DFT-LDA gives Ra2SH2 (I4/mmm) (remark: doubtful) a reciprocal of the direction-averaged inverse hole effective mass of 1.517 m_e.
GGA-PBEsol predicts that Cd3S2Te (Cm) (under biaxial strain of +4.5% in the (001) plane, other dimensions fixed) has a reciprocal of the direction-averaged inverse hole effective mass of 0.214 m_e, a total energy per atom referenced to zero strain of 35.95 meV/atom and a mean in-plane stress σ_∥ (positive = tensile) of 4.418 GPa.
GGA-PBEsol gives chalcopyrite lithium indium telluride a reciprocal of the direction-averaged inverse hole effective mass of 0.356 m_e.
r2SCAN meta-GGA gives K2PdS2 (Pbam) a reciprocal of the direction-averaged inverse hole effective mass of 1.339 m_e, a Voigt–Reuss–Hill shear modulus of 17.68 GPa, a modulus of elasticity (Hill average) of 45.73 GPa, a ΔE relative to Immm of 22.86 meV/atom and an isotropic Poisson ratio (VRH) of 0.293.
LMBJ predicts that Na2HgSnSSe3 (Cm) (remark: doubtful) has a reciprocal of the direction-averaged inverse hole effective mass of 1.258 m_e.
mTASK predicts that Cs2InH5 (P4/mmm) (+1% uniaxial strain along [110]) (remark: doubtful: the differences between the cells may be largely numerical noise or rounding) has a reciprocal of the direction-averaged inverse hole effective mass of 1.442 m_e.
r2SCAN meta-GGA predicts that In5AlP6 (Pm) ((010)-plane biaxial strain: +1.5%) has a reciprocal of the direction-averaged inverse hole effective mass of 0.203 m_e, a total energy per atom referenced to zero strain of 4.883 meV/atom and a mean in-plane stress σ_∥ (positive = tensile) of 2.095 GPa.
OFR2 predicts that BaSbAsO6 (P-31m) has a reciprocal of the direction-averaged inverse hole effective mass of 3.755 m_e.
rVV10 predicts that C6H14P4O4Te2 (P-1) has a reciprocal of the direction-averaged inverse hole effective mass of 1.983 m_e, a Voigt–Reuss–Hill shear modulus of 4.66 GPa, a modulus of elasticity (Hill average) of 12.20 GPa and an isotropic Poisson ratio (VRH) of 0.310.
r2SCAN meta-GGA gives C6H7BrO3 (P1) (remark: doubtful) a reciprocal of the direction-averaged inverse hole effective mass of 4.395 m_e.
r²SCAN+D3(BJ) predicts that chlorine (Cl) (Pbca) has a reciprocal of the direction-averaged inverse hole effective mass of 2.666 m_e.
HLE16 predicts that SrCu2O2 (I41/amd) ((100)-plane biaxial strain: +1%) has a reciprocal of the direction-averaged inverse hole effective mass of 1.422 m_e.
GGA-PBEsol gives Bi6O8S (R-3) (remark: doubtful) a reciprocal of the direction-averaged inverse hole effective mass of 1.760 m_e.
r2SCAN meta-GGA gives PbPtO3 (Cmcm) a reciprocal of the direction-averaged inverse hole effective mass of 0.865 m_e, a Voigt–Reuss–Hill shear modulus of 50.94 GPa, a modulus of elasticity (Hill average) of 134.4 GPa, a transverse wave speed c_T in a polycrystalline solid of 2.115 km s⁻¹ and a Debye temperature from elastic constants of 298.9 K.
GGA-PBEsol predicts that Ti4IrRh3As4 (P-43m) (cell parameters taken from Hf4IrRh3As4) has a reciprocal of the direction-averaged inverse hole effective mass of 0.502 m_e, a Voigt–Reuss–Hill shear modulus of 51.92 GPa, a modulus of elasticity (Hill average) of 134.8 GPa, a second-order elastic constant C11 of 161.0 GPa and a second-order elastic constant C12 of 86.38 GPa.
GGA-PBEsol predicts that Pb3CdSe2Te2 (R-3m) ((11-20)-plane biaxial strain: -1.5%) has a reciprocal of the direction-averaged inverse hole effective mass of 0.388 m_e, a total energy per atom referenced to zero strain of 3.174 meV/atom and a mean in-plane stress σ_∥ (positive = tensile) of -1.157 GPa.
TM gives Cu4Al2InBS8 (C2) (+1% biaxial strain in the (001) plane) a reciprocal of the direction-averaged inverse hole effective mass of 0.895 m_e.
rVV10 predicts that C3H6S (P21/c) (at 3 gigapascals) (remark: doubtful) has a reciprocal of the direction-averaged inverse hole effective mass of 2.047 m_e.
r2SCAN meta-GGA gives ZnHF (Pmn21) (on the lattice of MgHF) a reciprocal of the direction-averaged inverse hole effective mass of 0.608 m_e and a median optical excitation energy of 6.636 eV.
WC gives NaLi2CrF6 (R-3) (remark: doubtful) a reciprocal of the direction-averaged inverse hole effective mass of 9.033 m_e.
rVV10 predicts that CH7N7O4 (Pc) (at 1 gigapascals) (remark: doubtful) has a reciprocal of the direction-averaged inverse hole effective mass of 4.278 m_e.
rev-vdW-DF2 predicts that Ca2Al2S5 (P-3m1) (cell parameters taken from Ca2Al2Se5) has a reciprocal of the direction-averaged inverse hole effective mass of 0.811 m_e, a second-order elastic constant C11 of 61.00 GPa, a second-order elastic constant C12 of 15.79 GPa, a second-order elastic constant C13 of -4.57 GPa and a second-order elastic constant C33 of -10.69 GPa.
vdW-DF3-opt1 gives Cs2HfClBr5 (I4mm) (remark: doubtful) a reciprocal of the direction-averaged inverse hole effective mass of 1.324 m_e.
r²SCAN+D3(BJ) predicts that GeCl3F3Si (C2/m) (at 4 gigapascals) has a reciprocal of the direction-averaged inverse hole effective mass of 1.266 m_e.